Simulation summary

When the etch step (*NH)SiF2(CH3) + H2O(g) → *NH2 + SiF2(CH3)(OH)(g) (H2O breaking the last Si-N back bond) on α-cristobalite SiO2(101) with 4.9 single silanols per nm² (1.63 nm² cell) is calculated with HSE06-D3(BJ)//r2SCAN+rVV10 with a ωB97M-V cluster correction (remark: r2SCAN+rVV10 missed its lab check on barriers), the energy barrier from the adsorbed reactants to the transition state is 1.32 eV, the ETS (relative to separated reactants) is 0.66 eV and the backward barrier from the surface-bound products is 1.30 eV.